Calculated properties

## fluorinated beta-Ga$_2$O$_3$(010), 11.6 F/nm², reaction Ga(HCOO)2* + F* + HCOOH(g) → Ga(HCOO)3* + HF(g) at a top Ga atom (originally bonded to 3 F and 2 O), 1.37 nm² cell
RPBE//r2SCAN+rVV10 results
remark: not checked against measurements; a state may be metastable; the surface is metastable, as it has a lower form
reaction energy of the ligand's uptake: 0.60 eV

## MgF2(110), reaction Mg* + F* + Hacac(g) → Mg(acac)* + HF(g) at a top Mg atom (originally bonded to 5 F), 1.58 nm² cell
HSE06-D3(BJ)//r2SCAN+rVV10 results
remark: not checked against measurements
reaction energy of the ligand's uptake: -0.45 eV

## fluorinated monoclinic HfO2(-111), with 18.3 F per nm², reaction Hf(Me2amd)2* + F* + H(Me2amd)(g) → Hf(Me2amd)3* + HF(g) (Me2amd = N,N'-dimethylacetamidinate) at a top Hf atom (originally bonded to already come out onto the surface, 6.3 Å from its site, and has 6 F), in a rebuilt form of the surface, 1.31 nm² cell
rev-vdW-DF2//r2SCAN+rVV10 results
remark: not checked against measurements; includes a rearrangement of the surface; the surface has many rebuilt forms, and lower ones may exist; the surface is metastable, as it has a lower form
reaction energy of the ligand's uptake: 0.60 eV

## AlOF in the amorphous phase, reaction Al* + TMEDA(g) → Al(TMEDA)* (TMEDA = tetramethylethylenediamine) at a top Al atom (originally bonded to 4 F and 2 O), in a rebuilt form of the surface, 1.39 nm² cell
rev-vdW-DF2//r2SCAN+rVV10 results
remark: not checked against measurements; a state may be metastable; one site of one small amorphous model
reaction energy of the ligand's uptake: -1.41 eV

## bare (10-10) surface of wurtzite ZnO, reaction Zn* + iPrOH(g) → Zn(OiPr)* + H* (on O) at a top Zn atom (originally bonded to 3 O), 1.34 nm² cell
HSE06-D3(BJ)//r2SCAN+rVV10 results
remark: not checked against measurements
reaction energy of the ligand's uptake: -1.40 eV

## fluorinated monoclinic ZrO2(-111), with 18.0 F per nm², reaction Zr(acac)2* + F* + Hacac(g) → Zr(acac)3* + HF(g) at a top Zr atom (originally bonded to already come out onto the surface, 6.4 Å from its site, and has 6 F), in a rebuilt form of the surface, 1.33 nm² cell
r2SCAN+rVV10 results
remark: not checked against measurements; crowded by its periodic images; includes a rearrangement of the surface; the surface has many rebuilt forms, and lower ones may exist; the surface is metastable, as it has a lower form
reaction energy of the ligand's uptake: 0.04 eV

## ZnF2(110), reaction Zn* + F* + H2(g) → ZnH* + HF(g) at a top Zn atom (originally bonded to 5 F), 1.65 nm² cell
ωB97M-V//r2SCAN+rVV10 results
remark: not checked against measurements; a state may be metastable
reaction energy of the ligand's uptake: 1.33 eV

## unmodified α-Al$_2$O$_3$(0001) surface, reaction Al(acnac)* + Hacnac(g) → Al(acnac)2* + H* (on O) (acnac = 4-iminopent-2-en-2-olate) at a top Al atom (originally bonded to 3 O), 1.37 nm² cell
r2SCAN+rVV10 results
remark: not checked against measurements; a state may be metastable; crowded by its periodic images
reaction energy of the ligand's uptake: -2.59 eV